formula  case  theory  interatomic distance d(Mo-Cl) [angstrom]  interatomic distance d(Mo-P) [angstrom]  angle between the Mo–Cl and Mo–P bonds [°]
gaseous MoCl(PMe3)⁻  quintet, anion of: chloro(trimethylphosphine)molybdenum  ωB97X-D3(BJ)  2.387  2.412  180